Computed values

crystal	system	functional	remark	Arrhenius activation energy at 250 °C, relative to the adsorbed state [eV]	lg(A/s⁻¹) for the forward reaction of the adsorbed reactant, T = 250 °C	log10 of the forward rate constant from the adsorbed state (s⁻¹) at 250 °C	base-10 logarithm of the reactive sticking coefficient, 250 °C
a-HfO2 slab with 6.7 surface OH per nm²	reaction O-H* + HfCl4 → O-HfCl3* + HCl at a full inhibitor layer of butyltrihydroxysilane (bound by Si(nBu)(OH)3 + OH* → SiC4H11O3* + H2O; 4.2 per nm²), less one molecule per cell,, lateral cell area 1.19 nm², under 10 Pa of gas	transition-state theory on r²SCAN+rVV10	not checked against measurements; from a constrained structure, not a true saddle; one patch of a glass that a learned potential made; the reference layer relaxed to a lower form; with estimated vibrations	1.05	12.2	2.1	-0.2